## tetragonal La₆Mg₂CoNi [I4/m, #87]
r2SCAN results
calculated E_gap: 0.00 eV

## monoclinic C₆H₄BClF₃NO₂ [C2/c, #15]
r2SCAN+rVV10 results
mean Bader atomic volume of carbon: 9.0 Å3
mean Bader atomic volume of hydrogen: 3.9 Å3
mean Bader atomic volume of boron: 1.9 Å3
mean Bader atomic volume of oxygen: 18.9 Å3
mean Bader atomic volume of nitrogen: 15.2 Å3
mean Bader atomic volume of chlorine: 30.8 Å3